Simulation summary

DFT (PBEsol) gives stannite Cu2CdGeSe4 (I-42m) (+1.5% biaxial strain in the (110) plane, other dimensions held) a strain-induced change in total energy of 4.420 meV atom⁻¹ and an average of the two in-plane principal stresses (tension taken as positive) of 2.121 GPa. PET-MAD-S 1.6 (machine-learned potential) predicts that K$_{6}$HgTe$_{4}$ (P6$_{3}$mc) has a V/N of 40.2 Å³/atom. DFT (PBEsol) predicts that Cd$_{2}$HgTe$_{3}$ (I$\bar{4}$m2) (-2.4% (001) biaxial strain) has a softest optical mode frequency at q = 0 (negative if unstable) of 23.31 1/cm. RPBE gives Pb$_{3}$Zn$_{3}$SSe$_{5}$ (P3m1) a ΔH$_{f}$ of -0.58 eV/atom. DFT (PBEsol) gives CsHClF (Ima2) (biaxially strained by -1.5% in the (010) plane, cell otherwise fixed) (remark: without LO-TO splitting) a highest-frequency Γ mode without LO–TO splitting of 2336 1/cm. DFT (PBEsol) gives TaNbN2 (P2/m) (remark: doubtful: it includes the strain energy of another functional's geometry) a ΔH$_{f}$ of -1.35 eV/atom. RPBE gives Sc5GaN6 (P2/m) (on the lattice of Sc5InN6) a hole effective mass (harmonic mean over directions) of 0.389 m_e. PET-OMat-S (machine-learned potential) predicts that Ni4GeSi3 (R3) (remark: without LO-TO splitting) has a highest-frequency Γ mode without LO–TO splitting of 358 1/cm.